Calculated properties

According to PET-MAD-S 1.6+D3(BJ) (machine-learned potential), indium gallium selenide (In₃GaSe₄) [Pm] has a bulk elastic modulus of 31 GPa.